Calculated properties

In the lab, bulk PbCl2 (orthorhombic, Pnma) shows a band gap of 4.88 eV (298 K). At the LDA level, the (110) surface of cotunnite (PbCl2) (Pnma) (3.6 Å film) shows a theoretical VBM–CBM gap of 3.22 eV.
According to HSE06+D3(BJ), a freestanding sheet of HfZrVS$_{6}$ (P312) (1 monolayer) (remark: doubtful) has a theoretical VBM–CBM gap of 0.81 eV.
At the HISS level, a (110)-oriented surface of FeBi$_{2}$F$_{8}$ (C2/m) (film thickness 11.5 Å) shows a theoretical VBM–CBM gap of 4.55 eV.
At the HSE06+D3(BJ) level, a freestanding sheet of NpSe$_{3}$ (P2$_{1}$/m) (layer count 2) (remark: doubtful) shows a theoretical VBM–CBM gap of 0.90 eV.
At the HSEsol level, a (100)-oriented surface of MnCo$_{3}$ (I4/mmm) (film thickness 5.2 Å) shows a theoretical VBM–CBM gap of 0.00 eV.
At the mBEEF level, a (100)-oriented surface of Pt$_{2}$Pd$_{3}$Zn$_{2}$ (C2/m) (film thickness 13.1 Å) shows a theoretical VBM–CBM gap of 0.00 eV.
At the HISS+SOC level, a (010)-oriented surface of MgSbSe$_{2}$I (C2/m) (film thickness 4.0 Å) shows a theoretical VBM–CBM gap of 3.02 eV.
According to r2SCAN, a (11$\bar{2}$0)-oriented surface of InAl$_{2}$PSb$_{2}$ (P3m1) (film thickness 10.7 Å) has a theoretical VBM–CBM gap of 0.90 eV.
According to HSEsol, a (001)-oriented surface of ZrPtGe (Pnma) (film thickness 3.8 Å) has a theoretical VBM–CBM gap of 0.00 eV.
According to PBEsol+DMFT, Hf$_{2}$MnIr$_{2}$NiAl$_{2}$ (P$\bar{4}$m2) has a theoretical VBM–CBM gap of 0.00 eV.
At the HSE06 level, the (101) surface of Ta4FeZn (P4/mcc) (7.8 Å film) shows a theoretical VBM–CBM gap of 0.00 eV.
At the HSE03 level, CuSbSe (Pmn2$_{1}$) shows a theoretical VBM–CBM gap of 0.00 eV.
At the HSE06 level, a (100)-oriented surface of TiRhPtAu (I$\bar{4}$m2) (film thickness 11.9 Å) shows a theoretical VBM–CBM gap of 0.00 eV.
According to HSE12, a (10$\bar{1}$0)-oriented surface of Zr$_{3}$CoNi$_{2}$Al$_{3}$ (P$\bar{6}$2m) (film thickness 5.9 Å) has a theoretical VBM–CBM gap of 0.00 eV.
At the HSE06+D3 level, a freestanding sheet of ZrGeSSe$_{3}$ (Cmc2$_{1}$) (1 monolayer) shows a theoretical VBM–CBM gap of 1.74 eV.
At the optPBE-vdW level, a (010)-oriented surface of CoGa$_{2}$ (Fddd) (film thickness 8.7 Å) shows a theoretical VBM–CBM gap of 0.00 eV.
According to HSEsol, ordered CuZn$_{0.5}$Cd$_{0.5}$GaS$_{3}$ (P1) has a theoretical VBM–CBM gap of 1.69 eV.
According to HSE06+D3(BJ), Se$_{3}$S$_{5}$ (P1) has a theoretical VBM–CBM gap of 1.59 eV.
At the HISS level, the (010) surface of In4AlP2As3 (Cm) (4.2 Å film) shows a theoretical VBM–CBM gap of 2.60 eV.
According to HSE06, LaRh$_{2}$Si$_{2}$ (Fmmm) has a theoretical VBM–CBM gap of 0.00 eV.
According to LDA, K$_{2}$Pb$_{2}$Ge$_{2}$O$_{7}$ (P$\bar{3}$) has a theoretical VBM–CBM gap of 2.87 eV.
As measured, bulk K2CdSnS4 (monoclinic) has a band gap of 2.2 eV. According to r2SCAN, a (100)-oriented surface of K$_{2}$CdSnS$_{4}$ (I$\bar{4}$2m) (film thickness 15.4 Å) has a theoretical VBM–CBM gap of 2.80 eV.
At the HSE06 level, a (110)-oriented surface of Ta$_{3}$MoSi$_{2}$ (Fmm2) (film thickness 6.5 Å) shows a theoretical VBM–CBM gap of 0.00 eV.
According to HSE03+SOC, the (10-10) surface of Zr2Ni4GaSb (P-3m1) (7.1 Å film) has a theoretical VBM–CBM gap of 0.00 eV.